DFT results

DFT (PBEsol) predicts that monoclinic Bi3 Pd2 Sr2 [C2/m] has a DOS near EF (about ±0.2 eV) of 0.514 states/eV per atom, a modulus of rigidity (Hill average) of 18.28 GPa, a Hill Young's modulus EH of 49.37 GPa, a νH of 0.351, an aggregate compressional wave velocity VP of 2.975 km/s and a transverse wave speed cT in a polycrystalline solid of 1.427 km/s. DFT (PBEsol) gives a monoclinic Ca2 O6 Rh1 Ru1(110) slab [C2/m] (film thickness 11.9 Å) a DOS near EF (about ±0.2 eV) of 0.619 states/eV per atom, a spin polarisation of the electronic states near the Fermi level of -9.94 % and a maximum site-projected spin moment of 0.453 μB. MS1 gives a monoclinic Fe5 Pd2 Pt5(100) slab [C2/m] (film thickness 12.1 Å) a DOS near EF (about ±0.2 eV) of 0.690 states/eV per atom, a spin polarisation of the electronic states near the Fermi level of -34.07 % and a maximum site-projected spin moment of 3.310 μB. PBEsol+SOC predicts that MgMnAu2 [Fm-3m] has a DOS near EF (about ±0.2 eV) of 0.448 states/eV per atom, a maximum site-projected spin moment of 3.852 μB and a maximum absolute m_orb over all atomic sites of 0.027 μB. r2SCAN+SOC predicts that the (100) surface of Ti2WSi2 [P4/mbm] (9.7 Å film) has a DOS near EF (about ±0.2 eV) of 0.691 states/eV per atom. r2SCAN+SOC predicts that monoclinic Ca3 Pd4 Sn2 [C2/m] (remark: doubtful) has a DOS near EF (about ±0.2 eV) of 0.409 states/eV per atom. optB88-vdW gives a (100)-oriented slab of Ge2 La1 Pt1 Rh1 (~8 Å thick, indexed on the ordered crystal's axes, outermost Pt replaced by Ir) a DOS near EF (about ±0.2 eV) of 0.552 states/eV per atom. DFT (PBEsol) predicts that an orthorhombic Ag1 Ba2 Sr1(010) slab [Pnma] (film thickness 5.5 Å) has a DOS near EF (about ±0.2 eV) of 1.267 states/eV per atom. r2SCAN meta-GGA gives tetragonal Co3 Fe1 Sc4 [I4/mmm] a DOS near EF (about ±0.2 eV) of 0.386 states/eV per atom. N12-SX predicts that a trigonal Cu2 La1 Sb2 Sr1(11-20) slab [P-3m1] (film thickness 8.8 Å) has a DOS near EF (about ±0.2 eV) of 0.231 states/eV per atom. r2SCAN+D3(BJ)-ATM+SOC gives the (100) surface of SrAu3Si2 [C2/m] (7.3 Å film) a DOS near EF (about ±0.2 eV) of 0.352 states/eV per atom. r2SCAN meta-GGA gives a rhombohedral Al1 C1 V2(11-20) slab [R3m] (film thickness 4.3 Å) a DOS near EF (about ±0.2 eV) of 0.403 states/eV per atom. r2SCAN+SOC predicts that the (100) surface of W2Mo [I4/mmm] (11.0 Å film) has a DOS near EF (about ±0.2 eV) of 0.821 states/eV per atom. DFT (PBEsol) gives HfZn2Ga2 [Cmcm] a DOS near EF (about ±0.2 eV) of 0.321 states/eV per atom, a modulus of rigidity (Hill average) of 70.71 GPa, a Hill Young's modulus EH of 175.0 GPa, a νH of 0.237, an aggregate compressional wave velocity VP of 4.662 km/s and a transverse wave speed cT in a polycrystalline solid of 2.736 km/s. r2SCAN-L gives a hexagonal Co1 Si1 V1(11-20) slab [P6_3mc] (film thickness 7.7 Å) a DOS near EF (about ±0.2 eV) of 1.031 states/eV per atom. HISS gives a tetragonal Sc1 Zn5 Zr2(100) slab [I4/mmm] (film thickness 8.9 Å) a DOS near EF (about ±0.2 eV) of 0.539 states/eV per atom. DFT (PBEsol) predicts that a (110)-oriented slab of Co2 Pt1 (roughly 7 Å in thickness, a {100} face of the cubic parent, outermost cobalt substituted with nickel) has a DOS near EF (about ±0.2 eV) of 1.342 states/eV per atom, a spin polarisation of the electronic states near the Fermi level of -59.11 % and a maximum site-projected spin moment of 1.861 μB. r2SCAN meta-GGA predicts that a rhombohedral Co4 Fe1(0001) slab [R-3m] (film thickness 4.0 Å) has a DOS near EF (about ±0.2 eV) of 0.817 states/eV per atom, a spin polarisation of the electronic states near the Fermi level of -63.16 % and a maximum site-projected spin moment of 3.003 μB. rev-vdW-DF2 predicts that an orthorhombic Ba1 Ca2 Sn1(001) slab [Cmcm] (film thickness 18.0 Å) has a DOS near EF (about ±0.2 eV) of 0.939 states/eV per atom. v2-sregTM predicts that a tetragonal La1 Sc1 Zn2(110) slab [P4/mmm] (film thickness 9.7 Å) (remark: doubtful) has a DOS near EF (about ±0.2 eV) of 1.100 states/eV per atom. HSE06 hybrid DFT gives a tetragonal Au4 In1 Sc5(101) slab [P4/mmm] (film thickness 6.6 Å) a DOS near EF (about ±0.2 eV) of 0.489 states/eV per atom. r2SCAN meta-GGA gives a tetragonal Mg1 Pd2 Pt5(100) slab [I4/mmm] (film thickness 9.7 Å) a DOS near EF (about ±0.2 eV) of 1.121 states/eV per atom. HSE06 hybrid DFT gives tetragonal P1 Rh3 Y1 [I4mm] a DOS near EF (about ±0.2 eV) of 0.332 states/eV per atom. HSE06 hybrid DFT predicts that monoclinic Ga2 In3 Te5 [C2/m] has a DOS near EF (about ±0.2 eV) of 0.331 states/eV per atom.